r²SCAN + Landauer transport run on Sn replacing Ni at a (011) twin boundary in NiSi (MnP-type), 3.01 solute atoms per nm² (remark: this method missed its lab check on pure metals' clean boundaries; the solute changed the boundary's structure; may not be converged) finished: change in specific resistance relative to the clean grain boundary = 0.41 fΩ m², ASR (area-specific resistance) = 2.25 fΩ m², mean probability of electron backscattering at the interface = 55.9 %, G/A (Landauer) = 0.2487 ×10¹⁵ S/m²
LAK + Landauer transport run on B at the Σ3 (110) twist grain boundary in bcc W, interstitial, 1.17 solute atoms per nm² (remark: the same calculation in r2SCAN missed its lab check on pure metals' clean boundaries; the functionals differ widely on the added resistance; may not be converged) finished: change in specific resistance relative to the clean grain boundary = -0.38 fΩ m², ASR (area-specific resistance) = 1.69 fΩ m², mean probability of electron backscattering at the interface = 54.1 %, G/A (Landauer) = 0.3206 ×10¹⁵ S/m²
r²SCAN + Landauer transport run on Zn in the Cu (fcc) Σ7 (111) twist grain boundary, substituting for Cu, 0.86 solute atoms per nm² (remark: this method missed its lab check on pure metals' clean boundaries; the solute changed the boundary's structure; may not be converged) finished: change in specific resistance relative to the clean grain boundary = -0.007 fΩ m², ASR (area-specific resistance) = 0.0965 fΩ m², mean probability of electron backscattering at the interface = 9.73 %, G/A (Landauer) = 1.008 ×10¹⁵ S/m²